First-principles data

[HSE06 on r2SCAN+rVV10 geometries] (Zn + Ta)-doped rutile TiO₂ (12-f.u. cell, Ti sites substituted with 2 Zn and 4 Ta), lowest arrangement found, stress-free, space group Cmm2 (remark: not checked against measurements): theoretical E_gap = 3.93 eV
[HSE06 on r2SCAN+rVV10 geometries] 4H hexagonal SrSnO3, stress-free, space group P31c (remark: not checked against measurements; the 4H hexagonal cell's phonons weren't tested): theoretical E_gap = 3.93 eV
[HSE06 on r2SCAN+rVV10 geometries] La-doped wurtzite Al₀.₆₇Sc₀.₃₃N with La on 12.5% of cation sites, stress-free, one quasi-random Al26Sc16La6N48 cell (remark: this method missed its lab check): theoretical E_gap (counting any defect levels) = 3.63 eV
[DFT-LDA] 12.5% Ge-substituted polar orthorhombic ZrO₂ (Pca21) with layer-by-layer dopant filling of adjacent cation planes normal to a, stress-free, Zr28Ge4O64 cell (remark: not checked against measurements): theoretical E_gap (counting any defect levels) = 3.36 eV
[r²SCAN] nonpolar layered hexagonal Al₀.₆₇Sc₀.₃₃N with its layers held flat and magnesium substituting for 4.17% of the cations and oxygen for 4.17% of the anions, stress-free, one quasi-random Al30Sc16Mg2N46O2 cell (remark: the same calculation in HSE06 missed its lab check): theoretical E_gap (counting any defect levels) = 2.03 eV
[HSE06 on r2SCAN+rVV10 geometries] aluminum-doped monoclinic HfO₂, S.G. P21/c, 6.25% cation-site doping, O-site vacancies 1.56% compensating and 1.56% uncompensated, stress-free, one quasi-random Hf30Al2O62 cell (remark: not checked against measurements): theoretical E_gap (counting any defect levels) = 2.95 eV
[HSE06 on r2SCAN+rVV10 geometries] polar orthorhombic (Pca21) Hf₀.₅Zr₀.₅O₂ with Sc on 6.25% of the cation sites and F on 3.12% of the anion sites, stress-free, one quasi-random Hf15Zr15Sc2O62F2 cell, lowest unconstrained path found for polarization reversal in 32 formula units: theoretical E_gap (at the transition state) = 5.73 eV
[r2SCAN+rVV10] Ge-substituted Hf₀.₂₅Zr₀.₇₅O₂ with the tetragonal P42/nmc structure and an Ge cation fraction of 3.12%, stress-free, one quasi-random Zr24Hf7GeO64 cell (remark: not checked against measurements): theoretical E_gap (counting any defect levels) = 4.67 eV
[r²SCAN] rock salt AlN with Ca on 4.17% of the cation sites and Hf on 4.17% of the cation sites, stress-free, one quasi-random Al44Ca2Hf2N48 cell (remark: the same calculation in HSE06 missed its lab check): theoretical E_gap (counting any defect levels) = 3.40 eV
[DD-PBE0 on r2SCAN+rVV10 geometries] SrTiO₃ perovskite, (001) film at +1% biaxial strain, space group Ima2 (remark: not checked against measurements): theoretical E_gap = 3.59 eV
[DFT-LDA] wurtzite Al0.67Sc0.33N with La on 16.7% of the cation sites, (0001) film at -1% biaxial strain, one quasi-random Al24Sc16La8N48 cell (remark: the same calculation in HSE06 missed its lab check): theoretical E_gap (counting any defect levels) = 2.14 eV
[HSE06 on r2SCAN+rVV10 geometries] polar orthorhombic (Pca21) ZrO2 with Te on 3.12% of the cation sites, stress-free, one quasi-random Zr31TeO64 cell, uniform polarization reversal with the polar and spacer layers swapping roles (remark: the band's highest image may be no saddle; another path to the same state is lower): theoretical E_gap (at the transition state) = 4.24 eV
[HSE06 on r2SCAN+rVV10 geometries] 180° domain wall on the (101̄0) plane in wurtzite InN, the zigzag inversion boundary IDB*, at -2% biaxial strain across the polar axis (remark: not checked against measurements; small changes of the gap are unreliable): theoretical E_gap (of a single domain, on the supercell's k-mesh) = 0.71 eV, theoretical E_gap (with the walls, on the supercell's k-mesh) = 0.77 eV, valence-band offset relative to a single domain = 0.00 eV, conduction-band edge shift relative to a single domain = 0.05 eV
[HSE06 on r2SCAN+rVV10 geometries] wurtzite AlN:Si with 18.8% cation-site substitution and 6.25% of cation sites vacant for charge compensation, stress-free, one quasi-random Al36Si9N48 cell, uniform polarization reversal through the layered hexagonal structure: theoretical E_gap (at the transition state) = 4.27 eV
[HSE] wurtzite GaN with Sc on 20.8% of the cation sites, stress-free, one quasi-random Ga38Sc10N48 cell (remark: this method missed its lab check): theoretical E_gap (counting any defect levels) = 3.59 eV
[HSE06 on r2SCAN+rVV10 geometries] Sc-substituted polar orthorhombic Hf₀.₅Zr₀.₅O₂ with Sc on 6.25% of cation sites and 1.56% of the O sites vacant to compensate it, (001) film at -3% biaxial strain, one quasi-random Hf15Zr15Sc2O63 cell, uniform polarization reversal through the tetragonal structure: theoretical E_gap (at the transition state) = 5.47 eV
[HSE06 on r2SCAN+rVV10 geometries] Y-doped wurtzite Ga₀.₇₅Sc₀.₂₅N with Y on 16.7% of cation sites, stress-free, one quasi-random Ga28Sc12Y8N48 cell, lowest unconstrained path found for polarization reversal in 48 formula units: theoretical E_gap (at the transition state) = 3.03 eV
[HSE06 on r2SCAN+rVV10 geometries] wurtzite AlN alloyed with Zn and Si at 8.33% and 8.33% of the cation sites, respectively, (0001) film at -2% biaxial strain, one quasi-random Al40Zn4Si4N48 cell, lowest unconstrained path found for polarization reversal in 48 formula units: theoretical E_gap (at the transition state) = 4.54 eV
[DFT-LDA] wurtzite-type AlN with scandium on 33.3% of the cation sites, segregated to every second (0001) plane, stress-free, Al32Sc16N48 cell (remark: the same calculation in HSE06 missed its lab check): theoretical E_gap (counting any defect levels) = 3.43 eV
[DFT-LDA] Al-substituted polar orthorhombic HfO₂ with Al on 6.25% of cation sites and 1.56% of the O sites vacant to compensate it, (111) film at -1% biaxial strain, one quasi-random Hf30Al2O63 cell (remark: not checked against measurements): theoretical E_gap (counting any defect levels) = 3.87 eV
[DFT-LDA] polar orthorhombic (Pca21) Hf0.5Zr0.5O2 with Ba on 3.12% of the cation sites and compensating vacancies on 1.56% of the O sites, (111) film at +3% biaxial strain, one quasi-random Zr16Hf15BaO63 cell (remark: not checked against measurements): theoretical E_gap (counting any defect levels) = 3.75 eV
[HSE06 on r2SCAN+rVV10 geometries] non-polar orthorhombic (Pbcn) Hf0.5Zr0.5O2 with Sn on 6.25% of the cation sites and uncompensated vacancies on 3.12% of the O sites, stress-free, one quasi-random Hf15Zr15Sn2O62 cell (remark: not checked against measurements): theoretical E_gap (counting any defect levels) = 2.52 eV
[HSE] wurtzite AlN alloyed with Mg and Ti at 16.7% and 16.7% of the cation sites, respectively, stress-free, one quasi-random Al32Mg8Ti8N48 cell (remark: this method missed its lab check): theoretical E_gap (counting any defect levels) = 2.84 eV
[HSE06 on r2SCAN+rVV10 geometries] antipolar orthorhombic (Pbca) ZrO2 with Gd on 6.25% of the cation sites and compensating vacancies on 1.56% of the O sites, clamped to the polar phase's (111) plane at -2% biaxial strain, in its own lowest orientation, one quasi-random Zr30Gd2O63 cell (remark: not checked against measurements; 4f levels left out): theoretical E_gap (counting any defect levels) = 4.78 eV
[HSE06 on r2SCAN+rVV10 geometries] antipolar orthorhombic (Pbca) ZrO2 with Sn on 3.12% of the cation sites, stress-free, one quasi-random Zr31SnO64 cell (remark: not checked against measurements): theoretical E_gap (counting any defect levels) = 5.34 eV
[GGA-PBEsol] lutetium- and niobium-codoped Hf₀.₅Zr₀.₅O₂, space group Pbcn (No. 60), cation-site fractions 12.5% Lu and 12.5% Nb, stress-free, one quasi-random Hf12Zr12Lu4Nb4O64 cell (remark: not checked against measurements): theoretical E_gap (counting any defect levels) = 3.56 eV
[GGA-PBEsol] rutile-phase TiO₂ containing 2 Al in place of Ti and 1 vacant O site per 8 formula units, lowest arrangement found, (001) film at -2% biaxial strain, space group Cm (remark: not checked against measurements): theoretical E_gap = 2.21 eV
[HSE] Nd-doped wurtzite AlN with Nd on 4.17% of cation sites, stress-free, one quasi-random Al46Nd2N48 cell (remark: this method missed its lab check; 4f levels left out): theoretical E_gap (counting any defect levels) = 5.11 eV
[r2SCAN+rVV10] layered hexagonal AlN co-doped with 8.33 cat% Mg and 8.33 cat% Ti, held flat, clamped to the wurtzite phase's (0001) plane at -3% biaxial strain, one quasi-random Al40Mg4Ti4N48 cell (remark: the same calculation in HSE06 missed its lab check): theoretical E_gap (counting any defect levels) = 1.50 eV
[HSE06 on r2SCAN+rVV10 geometries] Sr-substituted polar orthorhombic ZrO₂ with Sr on 3.12% of cation sites and 1.56% of the O sites vacant to compensate it, (001) film at -2% biaxial strain, one quasi-random Zr31SrO63 cell, uniform polarization reversal through the tetragonal structure: theoretical E_gap (at the transition state) = 5.28 eV
[r2SCAN+rVV10] 3-layer stack of GaSe in AbbA BaaB AbbA stacking, sites lettered from the bottom, anions in capitals (remark: not checked against measurements): theoretical E_gap = 1.84 eV
[r2SCAN+rVV10] 180° DW on (010) in o-HfO₂ (Pca21), with the tetragonal pattern reversed and the polar layers in register, which is locally Pbca, at +2% biaxial strain across the polar axis (remark: not checked against measurements): theoretical E_gap (of a single domain, on the supercell's k-mesh) = 4.98 eV, theoretical E_gap (with the walls, on the supercell's k-mesh) = 4.83 eV, valence-band offset relative to a single domain = 0.00 eV, conduction-band edge shift relative to a single domain = -0.16 eV